1. Co2AlSi (cobalt aluminum silicide) (space group Fm-3m), FM state: OFR2 E_form -0.57 eV/atom
2. Pb2HfTiO6 (lead hafnium titanium oxide) (space group P4/mmm): PBEsol E_form -2.50 eV/atom
3. MnRh4CuGa2 intermetallic (space group P4/mmm): PBEsol E_form -0.44 eV/atom
4. ZnPd2In intermetallic (space group P6_3/mmc): GAM E_form -0.31 eV/atom